DFT results

amorphous SiO2 surface with an OH density of 4.1 nm⁻², reaction O-[C5H13O2Si]* + HfI4 → O-HfI3* + [C5H13O2Si]I at a full inhibitor layer of trimethoxy(propyl)silane (bound by Si(nPr)(OMe)3 + H* → SiC5H13O2* + CH4O; 2.8 per nm²), less one molecule per cell,, 10 Pa gas pressure, 1.45 nm² cell by transition-state theory on ωB97M-V//r²SCAN+rVV10 (remark: not checked against measurements; one patch of a glass that a learned potential made; the slab has a lower form; with estimated vibrations) -> log10 of the net rate per site in s⁻¹ at 150 °C, ignoring competing reactions -13.0, log10 of the net rate per site in s⁻¹ at 250 °C, ignoring competing reactions -8.0, log10 of the net rate per site in s⁻¹ at 350 °C, ignoring competing reactions -5.1
pristine W(110), tris(dimethylamino)silane adsorbed on a full inhibitor layer of aniline (bound by aniline → C6H6N* + ½ H2; 2.0 per nm²), less one molecule per cell,, simulation cell cross-section 1.48 nm² by rev-vdW-DF2//r²SCAN+rVV10 (remark: not checked against measurements) -> energy change on adsorption of the intact molecule (negative if bound) -1.38 eV
the gas-phase reaction InH2Et → InH + C2H6 by CCSD(T)//PBE0-D3(BJ) (remark: not checked against measurements) -> ΔH(298 K) of reaction -39.3 kJ mol⁻¹
amorphous Al2O3 with 7.2 OH per nm², HfCl4 adsorbed on a full inhibitor layer of bis(dimethylamino)dimethylsilane (bound by SiMe2(NMe2)2 + H* → SiC4H12N* + C2H7N; 1.8 per nm²), 1.11 nm² cell, gas at 10 Pa by transition-state theory on r²SCAN+rVV10 (remark: not checked against measurements; one patch of a glass that a learned potential made; the slab has a lower form; with estimated vibrations) -> log10 of the fractional coverage of physisorbed or chemisorbed intact molecules in equilibrium with the gas at 250 °C, not counting reactions -1.4
bare Mo(110), reaction [C5H4N]* + Mo(NtBu)2(NMe2)2 → NMe2* + [C5H4N]Mo(NtBu)2(NMe2)* (Mo(NtBu)2(NMe2)2 = bis(tert-butylimido)bis(dimethylamido)molybdenum) at a full inhibitor layer of pyridine (bound by pyridine → C5H4N* + ½ H2; 4.6 per nm²), 1.54 nm² cell by optB88-vdW//r²SCAN+rVV10 (remark: not checked against measurements; from a constrained structure, not a true saddle) -> transition-state energy relative to the separated reactants 4.48 eV, energy barrier with respect to the adsorbed state 5.46 eV
amorphous 2:3:1 indium-gallium-zinc oxide, Ga atom (bonded to 5 O at 1.86 to 2.12 Å), undefected host, quenched structure no. 1 by r2SCAN meta-GGA (remark: such values missed their lab check; a learned potential made the glass) -> C_Q (e²qQ/h) of ⁷¹Ga 9.6 MHz, electric field gradient asymmetry parameter 0.41
monoclinic Ga2O3, Cr-on-Ga substitution, octahedral Ga site, neutral charge state, 3 unpaired electrons, defect concentration 1 × 10²⁰ cm⁻³, directionally averaged by PBEsol (partly with r²SCAN force constants) + T-matrix and Boltzmann transport (remark: the same calculation in r2SCAN missed its lab check; leaves out scattering by the defect's spin or reorientation) -> lattice thermal conductivity κL at 200 K 27.4 W m-1 K-1, lattice thermal conductivity κL at 400 K 11.9 W m-1 K-1, lattice thermal conductivity κL at 600 K 7.73 W m-1 K-1
gaseous Nb4Cl16F4 in the saturated vapor over solid Nb4Cl16F4, P-1 molecular crystal with 1 formula unit in the primitive unit cell by PBE0-D4//rev-vdW-DF2 (remark: the same calculation in rev-vdW-DF2 missed its lab check on differences between like compounds; melting and decomposition are ignored) -> vapour-phase mole fraction at the temperature where the vapour pressure reaches 1 Torr 2.6e-07
contact between (111)-oriented fcc Ir and (110)-oriented CsCl-type IrAl, stack given from the bottom up, 15/8 in-plane cell matching, maximum strain 1.9%, parallel close-packed rows by DFT (PBEsol) (remark: the same calculation in r2SCAN missed its lab check; an idealized interface) -> Wad of the Ir/IrAl interface with Ir below 4.33 J/m2
4H-SiC (space group P63mc), Hf on C's site, 4H polytype, hexagonal (h) C site, charge +2, Hf relaxed off the site, like an interstitial beside a vacancy, no free-carrier scattering, 1e20 defects/cm³ by PBEsol (partly with r²SCAN force constants) + T-matrix and Boltzmann transport (remark: the same calculation in r2SCAN missed its lab check on dopants that give free carriers; the defect's scattering is probably a little low; from a small supercell, whose images affect the defect strongly) -> average rate of phonon scattering by defects at 2 THz from bond-stiffness changes alone 0.57 ns⁻¹, average rate of phonon scattering by defects at 3 THz from bond-stiffness changes alone 3.4 ns⁻¹, average rate of phonon scattering by defects at 4 THz from bond-stiffness changes alone 14 ns⁻¹, average rate of phonon scattering by defects at 6 THz from bond-stiffness changes alone 200 ns⁻¹, average rate of phonon scattering by defects at 8 THz from bond-stiffness changes alone 230 ns⁻¹, average rate of phonon scattering by defects at 12 THz from bond-stiffness changes alone 240 ns⁻¹
isolated Ag⁰–La⁰ atom pair, lowest-energy electronic solution found, interaction potential in units of the bare nucleus–nucleus Coulomb energy by scalar-relativistic r²SCAN (remark: not checked against measurements; r2SCAN's free La atom has a configuration that isn't the lowest in CCSD(T)) -> screening function of the repulsive pair potential at 1.8 Å 0.000341, screening function of the repulsive pair potential at 2 Å 0.000122, screening function of the repulsive pair potential at 2.2 Å 1.67e-06, screening function of the repulsive pair potential at 2.4 Å -7.15e-05
NiSi (space group Pnma), interstitial In (In_i) diffusion, lattice parameters b < a < c by r2SCAN meta-GGA -> Bader charge on In in the most stable configuration 0.53 e, In magnetic moment in the lowest-energy configuration 0.0 μB, defect relaxation volume in the ground state 27.4 Å^3, nearest indium-nickel separation in the lowest-energy state 2.48 Å, nearest indium-silicon separation in the lowest-energy state 2.53 Å
organosilicate glass (SiCOH) with 25% of its bridges as Si-CH2-Si (Si32C16O48H32 model), one Ne atom, migration saddle point at a single cell's bottleneck, within a ring of 9 Si, 3 C and 6 O, nearest atom of the unperturbed glass 1 Å from the center, Ne–H the shortest contact at 2.08 Å by r²SCAN+rVV10 (remark: the glass is a bond-switching model) -> Bader topological charge of Ne -0.03 e, max. atomic displ. (host atoms) 1.54 Å, distortion energy of the glass matrix 0.34 eV
β-Si3N4 (space group P63/m), Ta interstitial, most stable geometry for each charge state by r2SCAN meta-GGA (remark: the supercell may bias an open shell's anisotropy; not checked against measurements) -> lowest principal elastic dipole moment at charge 0 (positive sign: defect expands the lattice) 1.1 eV, P2 (q = 0), elastic dipole tensor eigenvalue with P1 ≤ P2 ≤ P3 (positive for expansion) 1.1 eV, highest principal component of the elastic dipole tensor, P_max (charge state 0, positive for expansion of the host) 19.4 eV
Zn-doped Cu(110) (one substitutional dopant, site 3.7 Å below the surface) by rev-vdW-DF2 (remark: this method missed its lab check on pure metals) -> formation energy of substitutional Zn on the Cu site (referenced to the elemental solids) -0.21 eV
La,Ce-codoped polar orthorhombic (Pca2_1) Hf0.5Zr0.5O2 with La on 6.25% and Ce on 3.12% of the cation sites and compensating vacancies on 1.56% of the O sites, cell and ions relaxed to zero stress, single Zr15Hf14La2CeO63 SQS cell, single-domain state, 1 along the long axis, 3 along P measured from the fluorite phase by DFT (PBEsol) (remark: not checked against measurements) -> C44 78 GPa, C55 71 GPa, C66 104 GPa
unsupported (0001) nanosheet of 7 cation layers taken from the wurtzite polymorph of AlN (P6_3mc), 2×2 slab, positive and negative faces covered with OH⁻ and H⁺, respectively, at 3 per 33 Å² each by r²SCAN+rVV10 (remark: not checked against measurements) -> interlayer spacing between cation layers 1 and 2 (numbered from the positively polarized surface) 2.699 Å, interlayer spacing between cation layers 2 and 3 (numbered from the positively polarized surface) 2.492 Å, interlayer spacing between cation layers 3 and 4 (numbered from the positively polarized surface) 2.497 Å, interlayer spacing between cation layers 4 and 5 (numbered from the positively polarized surface) 2.497 Å, interlayer spacing between cation layers 5 and 6 (numbered from the positively polarized surface) 2.496 Å, interlayer spacing between cation layers 6 and 7 (numbered from the positively polarized surface) 2.500 Å
GaN, complex formed by a H interstitial and a N self-interstitial, charge 0, atom: N with 1 H at 1.03 Å, 1 N at 1.44 Å and 2 Ga at 1.91 Å, part of the defect by HSE06 ΔSCF on r²SCAN geometries (remark: such values missed their lab check) -> change in nitrogen 1s binding energy from its perfect-crystal value 1.63 eV
Si DB (back-bond neighbors: 1 Ge, 1 O, 1 Si) near the SiO2/strained Si0.5Ge0.5(001) interface (in-plane lattice constant of Si), 0.7 Å into the Si0.5Ge0.5 from interface 2, total charge 0, reaction: Si• + H2O → Si-OH + H by HSE06 hybrid DFT (remark: one path at one site in one model; the released atom ends up bonded, not free; not checked against measurements) -> relative energy of the initial state (zero: separated neutral dangling bond and H2O gas molecule) 1.02 eV, transition-state energy, ETS, with the bare neutral dangling bond and H2O in the gas phase as the energy zero 1.12 eV, final-state energy relative to the isolated neutral dangling bond and gas-phase H2O 0.11 eV
NiF2(110), top Ni atom (originally bonded to 5 F) carrying 2 Cl (the surface has 2 F fewer), 1.20 nm^2 surface supercell by r²SCAN+rVV10 (remark: a state may be metastable) -> q_Bader(Ni) 1.34 e, sum of the Bader charges of the ligands -1.08 e, outward atomic displacement of Ni 0.06 Å, shortest Ni–surface bond length 1.98 Å, remaining surface coordination of the Ni atom, ligands excluded 3
pristine Ru(0001), dicobalt hexacarbonyl tert-butylacetylene adsorbed, simulation cell cross-section 1.01 nm² by r²SCAN+rVV10 (remark: the adsorbed molecule has a nearly broken bond) -> shortest adsorbate–surface C–Ru distance (C of the adsorbate, Ru of the surface) 2.08 Å, shortest adsorbate–surface O–Ru distance (O of the adsorbate, Ru of the surface) 2.15 Å, maximum adsorption-induced C–Co bond stretching in the molecule 35 %, Q_Bader(adsorbate) -2.35 e
pristine surface of amorphous InGaZnO4, O atom (bonded to C and Al, and to Zn of the surface) of intact adsorbed AlMe2(OiPr), adsorbed at a surface density of 0.86 × 10¹⁴ per cm² by PBEsol ΔSCF on r²SCAN+rVV10 geometries (remark: its lab check passed, but had no case like this; one small patch, and a learned potential made the glass) -> O 1s BE (vs. E_vac of the adsorbate-free surface, one-point calibration to experiment) 537.35 eV, ΔBE(O 1s) vs. the substrate peak 1.26 eV
an isolated pair of neutral Cl and Ar atoms, lowest electronic state found, relative to the separate atoms by scalar-relativistic r²SCAN (remark: not checked against measurements) -> pair potential V(r) at r = 0.45 Å 984.0 eV, pair potential V(r) at r = 0.5 Å 742.0 eV, pair potential V(r) at r = 0.6 Å 455.1 eV, pair potential V(r) at r = 0.7 Å 300.4 eV, pair potential V(r) at r = 0.8 Å 203.3 eV, pair potential V(r) at r = 0.9 Å 133.4 eV
wurtzite-structure AlN with 33.3% of its cation sites occupied by Yb, fully relaxed, single Al32Yb16N48 SQS by r2SCAN meta-GGA -> stiffened longitudinal acoustic velocity along c 6.66 km/s